First-principles data

With TASK, we obtain for an O vacancy near the interface of nitrided SiO2 on 4H-SiC(11-20) (distance to interface 1 = 2.0 Å, in a-SiO<sub>2</sub>, Si coordination number 2) (remark: one site in one model; a metastable level in HSE06; the same calculation in HSE06 missed its lab check) an E(+2/+1) − E<sub>V</sub> in terms of the 4H-SiC valence band edge of 0.17 eV.